DFT results

Compound, Case, Functional, Remark, Ground-state Hf partial charge from intrinsic atomic orbitals [e]
amorphous HfO2/amorphous SiO2 heterostructure, Hf atom (bonded to 5 O at 1.93 to 2.13 Å; 2.0 Å from the defect's centre; 1.3 Å into the amorphous HfO2 from the interface) at an O vacancy (charge +2; 0.3 Å into the amorphous HfO2 from the interface) in a stack, HSE06, one small model of the interface; includes a wider rearrangement of the stack; atoms move off their sites, 1.58